Relaxed structures from a DFT study of a free-standing (001) film of 6 cation layers cut from monoclinic (P21/c) ZrO2; with 2 HF taken up on each face per 27 Å² cell

They can include metastable forms, forms that only their symmetry keeps from distorting, and reference structures, such as a clean host or a free molecule. Many lattices were held, and may come from another functional. Learned potentials proposed many of the starting structures, and made any amorphous part.

A film (4 F, 4 H, 24 O and 12 Zr atoms), relaxed in r2SCAN+rVV10:
44
Lattice="5.1297 0 0 0 5.2336 0 0 0 32.2" pbc="T T F"
H 2.318 1.692 6.995
O 2.022 0.851 7.363
H 1.058 0.933 7.569
F 4.109 3.915 8.241
O 4.607 1.34 8.447
F 1.455 4.215 8.992
Zr 3.168 0.287 9.293
Zr 0.097 2.78 9.71
O 1.847 1.695 10.023
O 3.711 4.011 10.725
O 4.182 1.319 10.991
O 0.904 3.531 11.614
Zr 2.584 2.411 11.944
Zr 4.833 5.013 12.37
O 1.411 0.906 12.673
O 3.26 3.888 13.352
O 3.741 1.346 13.595
O 0.463 4.34 14.268
Zr 2.178 0.225 14.577
Zr 4.4 2.835 14.993
O 0.988 1.728 15.297
O 2.833 3.964 15.979
O 3.316 1.272 16.22
O 0.032 3.507 16.902
Zr 1.748 2.4 17.207
Zr 3.971 5.01 17.622
O 0.556 0.895 17.932
O 2.408 3.889 18.604
O 2.888 1.347 18.847
O 4.738 4.328 19.526
Zr 1.315 0.222 19.829
Zr 3.564 2.824 20.255
O 0.114 1.703 20.586
O 1.966 3.916 21.208
O 2.437 1.223 21.474
O 4.301 3.539 22.176
Zr 0.921 2.455 22.489
Zr 2.98 4.947 22.906
F 4.692 1.02 23.208
O 1.541 3.894 23.752
F 2.039 1.319 23.958
H 5.091 4.303 24.629
O 4.127 4.384 24.836
H 3.832 3.544 25.205
